Within ωB97M-V/SMD//B3LYP-D4, the third oxidation transition state of the In-P bond in the InP model cluster In(OH)2(H2O)-PH2 with aqueous H2O2 (3 further explicit waters, etchant at 1 mol/L, multistep oxidation; at this point: In-O forms and 2 H transfers) is found to have a Wiberg index of the scissile In–P bond to the leaving group of 0.68, an intrinsic atomic orbital (IAO) charge on the In center of 1.36 e, a leaving-phosphorus IAO charge of 0.86 e and a Wiberg bond index (WBI) for the incipient In–O bond of 0.16.